DFT results

compound	method	remark	calculated Tauc optical gap [eV]	refractive index at a wavelength of 633 nm
non-crystalline Si₀.₈₇Mg₀.₁₃O₀.₆₀₉N₀.₈₄₁	r2SCAN with HSE06's shift	a learned potential made the glass	5.02	1.814
amorphous Si54Mg46 oxynitride with 43% N	r2SCAN with HSE06's shift	a learned potential made the glass	4.74	1.775
non-crystalline 33.6Al₂O₃-47.3HfO₂-19.1Ga₂O₃ (mol%)	r2SCAN with HSE06's shift	a learned potential made the glass	5.31	1.852
non-crystalline 52ZnO-33SnO₂-15WO₃ (mol%)	r2SCAN with HSE06's shift	a learned potential made the glass	3.30	2.051
amorphous Y70Al11Zr10Hf9 oxynitride with 12% N	r2SCAN with HSE06's shift	a learned potential made the glass	4.05	2.069
non-crystalline 54HfO₂-23SiO₂-23ZrO₂ (mol%)	r2SCAN with HSE06's shift	a learned potential made the glass	5.46	1.972
amorphous B44Zn39P17 oxide	r2SCAN with HSE06's shift	a learned potential made the glass	5.22	1.638
non-crystalline 67.1HfO₂-22Al₂O₃-11TiO₂ (mol%)	r2SCAN with HSE06's shift	a learned potential made the glass	4.72	1.987